We ran GGA-PBEsol on MnAs(001) surface (#62) (slab thickness = 11.9 Å) and found that its magnetic moment per atom is 0.97 μ_B/atom.
When a neutral Ge antisite on the Sn site (GeSn) in ordered Sn₀.₅Ge₀.₅Se₂ (#164) (36-atom supercell, elemental reference states) is calculated with PBE+D3(BJ), the defect formation energy is 0.66 eV.
When Ga₂AlAs₃(112̄0) surface (#156) (slab thickness = 4.1 Å) is calculated with PET-OMat-S (machine-learned potential), the surface formation energy is 0.49 J/m^2.
When a (001) film of NaCl (about 14 Å thick, with K for the outermost Na) is calculated with HSE06@PBE, the VBM depth below vacuum is 6.56 eV.
We ran HSE06@PBE on ordered Cd₀.₅Zn₀.₅Te(112̄0) surface (#160) (slab thickness = 4.4 Å) and found that its calculated E_g (direct) is 2.906 eV.
We ran r2SCAN+D3(BJ) on Ga2Al4PAs5 (P3m1) (remark: doubtful: it includes the strain energy of another functional's geometry) and found that its heat of formation is -0.57 eV/atom.
When a S atom occupying a N lattice site (SN) (next to 2 Al and 4 Sc) in YSc₂AlN₄ (#47) (1/16 substitution) is calculated with LDA, the unit-cell parameter a is 3.159 Å, the cell length b is 4.579 Å, the cell length c is 6.305 Å, the ⟨d⟩ from the doped site to its 6 NNs is 2.396 Å and the ΔV_atom/V_atom is 2.843 %.
When a P atom occupying an O lattice site (PO) (site 1 of 3) in Ta₂O₅ (#12) (5% P doping) is calculated with revPBE (remark: doubtful: it relaxed to a cell whose proportions differ from the given one's by over 8%), the total spin moment m_s of the cell is 1 Bohr magnetons and the largest atomic spin magnetic moment is 0.737 Bohr magnetons.